Co3Ir2 (C2/m), (31-1) surface; r2SCAN meta-GGA; ΔE_H* (r2SCAN) -0.571 eV
Zr2Fe3Al (P63/mmc), (0001) facet; r2SCAN meta-GGA; ΔE_H* (r2SCAN) -0.958 eV; energy of adsorption of CO (r²SCAN meta-GGA) -1.93 eV; r2SCAN adsorption energy of H relative to that of CO 0.98 eV
MgNi4As2 (P42/mnm), (211) facet, slab: large; r2SCAN meta-GGA; ΔE_H* (r2SCAN) -0.67 eV; energy of adsorption of CH3 (r²SCAN meta-GGA) 0.39 eV; r2SCAN adsorption energy of H relative to that of CH3 -1.07 eV
hcp Ag (P63/mmc), (0001) facet; r2SCAN meta-GGA; ΔE_H* (r2SCAN) 0.17 eV; energy of adsorption of OOH (r²SCAN meta-GGA) 3.835 eV; r2SCAN adsorption energy of H relative to that of OOH -3.67 eV
SrMgAu (Pnma), (101) facet; r2SCAN meta-GGA; ΔE_H* (r2SCAN) -0.537 eV; energy of adsorption of CO (r²SCAN meta-GGA) -0.70 eV; r2SCAN adsorption energy of H relative to that of CO 0.17 eV
Pt7ZnGe2 (I4/mmm), (001) facet, slab: large; r2SCAN meta-GGA; ΔE_H* (r2SCAN) -0.45 eV; energy of adsorption of OOH (r²SCAN meta-GGA) 3.25 eV; r2SCAN adsorption energy of H relative to that of OOH -3.70 eV
Ag5InSn (C2/c), (100) facet, slab: large; r2SCAN meta-GGA; ΔE_H* (r2SCAN) 0.22 eV; energy of adsorption of CO (r²SCAN meta-GGA) -0.41 eV; r2SCAN adsorption energy of H relative to that of CO 0.64 eV
Co4Ga3Ge (R3), (21-31) surface; r2SCAN meta-GGA; ΔE_H* (r2SCAN) -0.43 eV; ΔE_S* (r2SCAN) -1.71 eV; r2SCAN-calculated ΔΔE_ads(H − S) 1.29 eV